Computed values

Compound & Functional & Shortest adsorbate-to-substrate O–Cu bond distance [angstrom] & Shortest adsorbate-to-substrate C–Cu bond distance [angstrom] & max. O-C bond length (adsorbate) [angstrom] & Longest intra-adsorbate C-C bond length [angstrom] & max. C-F bond length (adsorbate) [angstrom] \\
\hline
Cu(111) with adsorbed CF3C(O)CC(O)CF2O & rev-vdW-DF2 & 1.98 & 2.06 & 1.35 & 1.56 & 1.38 \\